DFT results

compound; symmetry; system; functional; electron-phonon coupling constant λ; electrons' mean free path at 300 K [nm]
cubic LaYGaZn; F-43m; cell parameters taken from LaYGaAl; DFT-r2SCAN; 0.485; 5.014
orthorhombic LuAlSi; Cmcm; -; DFT-r2SCAN; 0.269; 14.32
cubic CaMg; Pm-3m; -; DFT-r2SCAN; 0.262; 14.01
orthorhombic VMoSi; Ima2; cell parameters taken from TiMoSi; DFT-r2SCAN; 0.782; 1.853